Relaxed structures from a DFT study of a recoiling O atom in InGaZnO4; layered, Ga/Zn-ordered structure, axes b < a < c, bonded to 1 Ga and 3 In, 182-atom cell at 0 K, 43° from pointing at a bonded neighbour, on a line that passes 0.2 Å from the O atom 3.3 Å ahead

They can include metastable forms, forms that only their symmetry keeps from distorting, and reference structures, such as a clean host or a free molecule. Many lattices were held, and may come from another functional. Learned potentials proposed many of the starting structures, and made any amorphous part.

A supercell after a recoil (26 Ga, 26 In, 104 O and 26 Zn atoms), relaxed in r2SCAN:
182
Lattice="-9.5233 -3.3002 -8.601 7.7656 -6.6004 -8.5974 3.7603 -9.9006 8.5998" pbc="T T T"
Zn -0.813 -9.885 -15.929
O -3.721 -8.211 -14.037
O -0.864 -9.873 -13.943
In -2.771 -9.876 -12.971
In 0.132 -8.2 -13.032
In 0.094 -14.806 -12.855
In 0.096 -11.495 -12.894
O 1.054 -9.814 -11.904
O -1.812 -8.197 -11.893
O 1.034 -13.128 -11.833
O -4.59 -6.547 -11.846
O -1.824 -11.452 -11.731
O 3.926 -8.175 -11.714
Ga -1.852 -8.186 -10.061
Zn 1.066 -9.867 -9.96
Zn 1.134 -6.554 -10.002
Zn 1.051 -16.443 -9.869
Zn -4.664 -6.567 -9.854
Zn 1.063 -13.103 -9.847
Ga -1.811 -11.464 -9.789
Ga 3.958 -11.492 -9.829
Ga 3.951 -8.207 -9.788
Ga -7.562 -4.93 -9.789
O 3.033 -13.136 -9.616
O 3.001 -9.849 -9.593
O 3.047 -6.554 -9.572
O 0.069 -14.771 -9.492
O 0.044 -11.442 -9.465
O -2.676 -9.754 -9.482
O -5.707 -8.215 -9.502
O -0.042 -8.186 -9.528
O 5.812 -8.24 -9.522
O -2.649 -6.61 -9.459
O -5.705 -4.933 -9.51
O -1.323 -4.862 -7.908
O -1.773 -14.756 -7.657
O 3.979 -14.779 -7.676
O 3.975 -11.486 -7.651
O -1.793 -11.487 -7.625
O 6.746 -9.884 -7.564
Ga 0.081 -8.191 -7.63
O 3.988 -8.234 -7.644
O 6.721 -6.574 -7.55
O -7.552 -4.944 -7.647
O 0.959 -16.436 -7.535
O 0.984 -13.108 -7.537
O -4.774 -9.858 -7.537
O -4.847 -6.605 -7.546
O 1.084 -6.643 -7.463
Ga 0.078 -14.766 -7.354
Ga 5.828 -11.523 -7.352
O 0.965 -9.8 -7.432
Ga 5.841 -8.243 -7.364
Zn 2.942 -16.43 -7.331
Zn -2.812 -13.135 -7.258
Zn 2.961 -13.127 -7.274
Ga 0.053 -11.473 -7.297
Zn 2.948 -9.858 -7.251
Ga -5.744 -8.243 -7.311
Ga -5.706 -4.925 -7.312
Ga 0.393 -4.922 -7.255
Zn -2.781 -9.842 -7.215
Zn -2.932 -6.811 -7.191
Zn 3.057 -6.576 -7.218
O -2.403 -4.941 -6.963
O -1.589 -8.218 -6.916
O 0.039 -14.777 -5.413
O 5.821 -14.807 -5.415
O 0.064 -11.489 -5.357
O 5.828 -11.508 -5.407
O -5.766 -8.219 -5.376
O 5.804 -8.235 -5.413
O -5.724 -4.895 -5.383
O 0.141 -4.926 -5.383
O 2.913 -16.423 -5.348
O -2.853 -13.167 -5.27
O 2.904 -13.162 -5.287
O 2.881 -9.86 -5.253
O 8.649 -9.853 -5.273
O -2.94 -9.928 -5.236
O -3.014 -6.622 -5.176
O 2.908 -6.55 -5.228
O -2.916 -3.126 -5.223
In -1.921 -4.904 -4.462
In 0.998 -16.439 -4.399
In 6.773 -16.457 -4.301
In 3.899 -14.806 -4.29
In 1.011 -13.181 -4.267
In 6.771 -13.158 -4.271
In -1.893 -11.521 -4.251
In 3.914 -11.525 -4.297
In -2.033 -8.236 -4.274
In 3.902 -8.211 -4.257
In 1.016 -3.223 -4.254
In -1.873 -14.799 -4.224
In -4.827 -9.884 -4.249
In 6.763 -9.856 -4.247
In -4.842 -6.549 -4.181
In 3.928 -4.886 -4.237
In -4.784 -3.234 -4.239
In 1.078 -9.97 -4.112
In 1.086 -6.462 -4.098
O -0.89 -6.624 -3.42
O 4.853 -16.502 -3.341
O 4.877 -13.158 -3.288
O 4.857 -9.868 -3.259
O -0.879 -9.782 -3.348
O 4.905 -6.558 -3.251
O -0.908 -3.324 -3.311
O 1.959 -14.859 -3.171
O -0.883 -13.142 -3.247
O -6.71 -9.865 -3.245
O 1.943 -8.221 -3.167
O -3.818 -4.877 -3.156
O 7.7 -14.817 -3.139
O 2.009 -11.589 -3.098
O -3.837 -11.526 -3.133
O 7.71 -11.493 -3.136
O -3.89 -8.246 -3.111
O 2.009 -4.84 -3.108
Zn -0.952 -6.564 -1.371
Ga 2.052 -14.825 -1.264
Zn -0.931 -13.181 -1.256
Zn 4.881 -13.129 -1.303
Zn -0.944 -9.851 -1.301
Zn 4.826 -9.854 -1.271
Zn 4.839 -6.547 -1.256
Zn -0.945 -3.299 -1.321
Ga 7.717 -14.797 -1.198
Ga -3.826 -11.523 -1.205
Ga 7.735 -11.47 -1.192
Ga -3.829 -8.206 -1.187
Ga 1.945 -8.214 -1.18
Ga 1.961 -4.899 -1.16
Ga 1.971 -11.551 -1.143
O 1.038 -9.884 -1.077
O 1.019 -6.557 -1.111
O 3.944 -14.825 -1.045
O -4.729 -13.18 -0.973
O 1.056 -13.216 -0.969
O 6.843 -13.13 -1.006
O -4.744 -9.867 -0.978
O 6.806 -9.817 -1.004
O -1.958 -8.201 -0.963
O 1.02 -3.263 -1.005
O 9.576 -14.813 -0.89
O -1.961 -11.493 -0.943
O 3.834 -11.518 -0.859
O 3.809 -8.199 -0.918
O -1.957 -4.939 -0.927
O 1.967 -11.489 0.943
O 1.952 -8.198 0.906
O 1.934 -4.942 0.931
O 7.725 -14.796 0.958
O -1.113 -13.141 1.016
O -3.818 -11.503 0.951
O -1.019 -9.845 1.017
O -1.023 -6.566 1.031
O 4.853 -13.129 1.058
O 4.738 -9.845 1.063
Ga 9.587 -14.803 1.218
Ga -1.974 -11.479 1.22
Ga -1.939 -8.201 1.246
Ga 3.843 -11.513 1.26
Ga 3.817 -8.204 1.258
Zn 0.921 -6.571 1.349
Zn 0.935 -3.273 1.343
Zn 6.804 -13.104 1.366
Zn 0.791 -12.969 1.392
Zn 0.948 -9.835 1.351
O -1.935 -11.497 3.156
O 3.808 -11.515 3.197
O 3.769 -8.217 3.195
O 0.913 -9.853 3.321
O 0.895 -6.563 3.323
O 6.699 -13.148 3.352
In 4.758 -9.857 4.311
In 1.862 -8.214 4.347
In 1.879 -11.496 4.397
O 2.867 -9.857 5.348
O 5.714 -11.493 5.468
Zn 2.82 -9.881 7.328

A supercell after a recoil (26 Ga, 26 In, 104 O and 26 Zn atoms), relaxed in r2SCAN:
182
Lattice="-9.5233 -3.3002 -8.601 7.7656 -6.6004 -8.5974 3.7603 -9.9006 8.5998" pbc="T T T"
Zn -0.792 -9.882 -15.935
O -3.711 -8.222 -14.051
O -0.843 -9.882 -13.951
In -2.752 -9.888 -12.985
In 0.15 -8.21 -13.025
In 0.101 -14.814 -12.861
In 0.115 -11.507 -12.909
O 1.078 -9.829 -11.913
O -1.793 -8.214 -11.91
O -4.572 -6.541 -11.852
O 1.052 -13.141 -11.848
O -1.806 -11.471 -11.74
O 3.946 -8.205 -11.738
Ga -1.834 -8.225 -10.081
Zn 1.08 -9.884 -9.968
Zn 1.067 -6.52 -9.968
Zn 1.042 -16.45 -9.874
Zn 1.046 -13.15 -9.854
Zn -4.656 -6.567 -9.86
Ga -1.798 -11.494 -9.795
Ga 3.965 -11.499 -9.837
Ga 3.948 -8.202 -9.797
Ga -7.547 -4.918 -9.797
O 3.027 -13.138 -9.628
O 3.015 -9.854 -9.601
O 3.001 -6.563 -9.602
O 0.03 -14.801 -9.503
O 0.056 -11.462 -9.477
O -2.664 -9.785 -9.495
O -5.692 -8.209 -9.479
O -0.037 -8.211 -9.519
O 5.813 -8.232 -9.536
O -2.641 -6.677 -9.465
O -5.682 -4.914 -9.51
O -2.326 -4.555 -7.981
O -1.809 -14.804 -7.659
O 3.978 -14.777 -7.676
O 3.983 -11.499 -7.663
O 3.995 -8.22 -7.669
O -7.529 -4.94 -7.657
O 0.976 -13.147 -7.569
O -1.785 -11.517 -7.636
O -4.774 -9.867 -7.554
O 6.747 -9.887 -7.577
Ga 0.087 -8.234 -7.62
O 6.739 -6.58 -7.561
O 0.95 -16.454 -7.543
O -4.786 -6.591 -7.55
Ga 0.047 -14.794 -7.36
Ga 5.833 -11.529 -7.356
O 0.988 -9.835 -7.444
Ga 5.847 -8.241 -7.377
O 1.066 -6.682 -7.418
Ga -5.673 -4.917 -7.353
Zn 2.933 -16.426 -7.345
Zn -2.827 -13.156 -7.276
Zn 2.947 -13.131 -7.281
Ga 0.065 -11.503 -7.316
Zn 2.974 -9.855 -7.276
Ga -5.723 -8.229 -7.335
Ga 0.277 -4.974 -7.268
Zn -2.795 -9.877 -7.242
Zn -2.866 -6.833 -7.233
Zn 3.029 -6.595 -7.2
O -1.552 -5.325 -7.03
O -1.568 -8.306 -6.87
O 2.925 -16.445 -5.362
O 0.055 -14.776 -5.417
O 5.825 -14.813 -5.412
O 0.074 -11.509 -5.38
O 5.831 -11.524 -5.404
O -5.757 -8.217 -5.396
O 5.823 -8.244 -5.426
O -5.708 -4.893 -5.411
O -2.869 -13.172 -5.296
O 2.895 -13.164 -5.29
O -2.967 -9.947 -5.259
O 8.654 -9.865 -5.282
O 2.919 -9.839 -5.291
O 0.262 -4.931 -5.322
O -2.853 -3.232 -5.257
O -2.996 -6.573 -5.238
O 2.95 -6.551 -5.22
In 1.008 -16.449 -4.418
In -2.027 -8.239 -4.366
In -1.843 -4.942 -4.42
In 6.774 -16.465 -4.283
In -1.862 -14.8 -4.262
In 3.893 -14.817 -4.332
In 6.763 -13.173 -4.256
In -1.894 -11.52 -4.294
In 3.924 -11.527 -4.311
In 3.928 -8.215 -4.257
In -4.756 -3.262 -4.258
In 1.019 -13.174 -4.209
In -4.828 -9.882 -4.248
In 1.083 -9.941 -4.208
In 6.774 -9.866 -4.248
In -4.823 -6.546 -4.216
In 3.953 -4.885 -4.242
In 1.046 -3.219 -4.25
In 1.135 -6.457 -4.071
O -0.868 -9.766 -3.409
O -0.871 -6.665 -3.438
O 4.84 -16.485 -3.309
O 4.85 -13.199 -3.258
O -0.919 -13.137 -3.289
O -6.707 -9.871 -3.251
O 4.872 -9.876 -3.263
O -0.887 -3.322 -3.299
O 1.981 -14.893 -3.167
O 2.044 -11.508 -3.173
O 1.961 -8.224 -3.186
O 4.934 -6.559 -3.25
O -3.794 -4.891 -3.164
O 7.707 -14.828 -3.137
O -3.833 -11.523 -3.141
O 7.702 -11.516 -3.137
O -3.861 -8.233 -3.143
O 2.06 -4.829 -3.085
Zn -0.943 -9.809 -1.369
Zn -0.95 -6.564 -1.392
Ga 1.918 -14.806 -1.256
Zn 4.805 -13.199 -1.278
Zn -0.951 -13.126 -1.292
O 1.019 -13.106 -1.292
Zn 4.819 -9.868 -1.271
Zn 4.846 -6.552 -1.262
Zn -0.932 -3.293 -1.303
Ga 7.7 -14.814 -1.192
Ga -3.819 -11.499 -1.212
Ga 1.969 -11.499 -1.218
Ga 7.695 -11.51 -1.194
Ga -3.824 -8.194 -1.207
Ga 1.945 -8.202 -1.192
Ga 1.971 -4.89 -1.153
O 1.024 -9.851 -1.102
O 1.022 -6.545 -1.134
O -4.714 -13.168 -0.98
O 6.781 -13.166 -1.005
O -1.958 -11.445 -0.957
O -4.749 -9.849 -0.994
O 6.8 -9.837 -1.006
O -1.959 -8.188 -0.959
O 1.033 -3.25 -1.003
O 9.563 -14.822 -0.897
O 3.822 -11.536 -0.884
O 3.807 -8.202 -0.93
O -1.947 -4.942 -0.94
O 3.764 -14.871 -0.765
O 7.709 -14.824 0.944
O -3.808 -11.491 0.94
O 1.951 -11.449 0.89
O 1.949 -8.182 0.9
O 1.944 -4.934 0.927
O -1.099 -13.106 1.001
O 4.719 -9.858 1.043
O -1.016 -9.827 1.025
O -1.014 -6.564 1.034
O 4.764 -13.168 1.072
Ga 9.575 -14.825 1.202
Ga -1.966 -11.451 1.212
Ga 3.815 -11.521 1.25
Ga -1.939 -8.193 1.241
Zn 0.94 -9.811 1.347
Ga 3.814 -8.207 1.253
Zn 0.943 -3.262 1.336
Zn 6.739 -13.155 1.36
Zn 0.926 -6.555 1.361
Zn 0.769 -12.86 1.455
O -1.914 -11.499 3.163
O 3.801 -11.519 3.19
O 3.765 -8.221 3.187
O 6.718 -13.151 3.34
O 0.915 -9.883 3.321
O 0.891 -6.573 3.33
In 4.76 -9.856 4.305
In 1.864 -8.227 4.338
In 1.896 -11.52 4.389
O 2.873 -9.864 5.342
O 5.731 -11.489 5.461
Zn 2.833 -9.876 7.318
